tetragonal CaCoNiSi2(100) surface (I-4m2, no. 119), 3.9 Å film; PBEsol; computed bandgap energy: 0.00 eV
Ag2MoBr6, point defect Ag_{Mo}⁰ in a sheet, 36-atom cell, from the pure elements; PBEsol; E_form: 1.43 eV
Mg3BN3 (P4/mmm), Sr substituting for Mg (4-fold site), 1 in 12; r²SCAN; computed HOMO-LUMO gap: 0.000 eV
V2ReMoS8 (Pmm2), neutral O interstitial, 24-atom cell, from the pure elements; mBEEF (remark: doubtful: it includes the strain energy of another functional's geometry); E_form: 1.66 eV
hexagonal Zr3CoAl3Sn2(10-10) surface (P-62m, no. 189), 12.1 Å film; PBEsol; electron work function: 3.79 eV
hcp silver (P63/mmc, no. 194), point defect Pd_{Ag}, 1 in 36; HSE06 (remark: doubtful); substitution energy: -0.32 eV
CuCd2GaS4 (Cm), neutral Cd-on-Ga antisite, 32-atom cell; PBEsol; computed maximum gap around the Fermi energy: 0.248 eV; computed HOMO-LUMO gap: 0.000 eV
hexagonal zirconium diselenide (P63/mmc, no. 194), point defect P_{Se} (site 2 of 2), 1 in 24; r2SCAN+D3(BJ); substitution energy: 1.58 eV